- MgPtO$_3$ (P6$_3$22): HSE06 hybrid DFT calculated band gap 3.57 eV
- BaCaAl$_4$O$_8$ (Pm), biaxially strained by -2.25% in the (100) plane: PET-OMat-S (machine-learned potential) ΔE vs. the undeformed cell 9.440 meV/atom, average in-plane stress (tensile positive) -6.114 GPa
- MnAu$_3$ (Pm-3m): SCAN+rVV10 (remark: not the ground state) electronic density of states near the Fermi level (within about 0.2 eV) 0.393 states/eV per atom, Fermi velocity averaged over the Fermi surface 8.366 10⁵ m/s, spin polarization P close to the Fermi level -27.13 %, largest on-site spin moment 4.330 μ_B
- Y$_2$Zn$_2$Cu (C2/m): HISS volume per atom 21.1 Å3/atom
- CrMn$_2$Pt (Fm-3m): vdW-DF-C09 (remark: doubtful: it includes the strain energy of another functional's geometry) E$_f$ 0.11 eV atom⁻¹
- MnNi2Al5 (I4/mmm): SCAN E$_f$ -0.51 eV atom⁻¹
- MnFe7 (Fm-3m): r2SCAN meta-GGA spin polarization P close to the Fermi level -62.96 %, largest on-site spin moment 3.567 μ_B
- BaCu$_2$Al (R-3m): r2SCAN meta-GGA volume per atom 23.0 Å3/atom